transition-state theory on r2SCAN+rVV10 (no better than guessing on published processes) predicts that the initial uptake of bis(tert-butylimido)bis(dimethylamido)molybdenum after the inhibitor ethanol (100 Pa; a layer with a one-molecule gap in each cell wherever it stays) on bare Mo(110) versus amorphous Si3N4 with 4.3 NH2 and 4.3 NH per nm² (precursor at 10 Pa) (remark: this method missed its lab check on sticking probabilities; first steps on ideal surfaces, not a film's selectivity; one patch of a glass that a learned potential made; the slab has a lower form; this approach missed its lab check on selectivity; uptake on Mo(110) is rough; uptake on Si3N4 is rough) has a base-10 logarithm of the uptake rate on Mo(110) relative to Si3N4 at 150 °C of -23.5 and a base-10 logarithm of the uptake rate on Mo(110) relative to Si3N4 at 250 °C of -19.5.
rev-vdW-DF2 predicts that Ta(HBr)(NH)Br4 adsorbed on (10-11)-oriented ε-TaN terminated by nitrogen atoms (remark: some starts fell apart, so it may be short-lived) has a nearest-neighbor distance from adsorbate Ta to surface Ta of 3.52 Å, a shortest Br–Ta bond length between adsorbate and surface of 2.73 Å, a shortest N–Ta bond length between adsorbate and surface of 2.19 Å, a longest intra-adsorbate Ta-Br bond length of 3.03 Å, a Br–H bond length in the adsorbate of 1.44 Å and a Ta–N bond length in the adsorbate of 1.94 Å.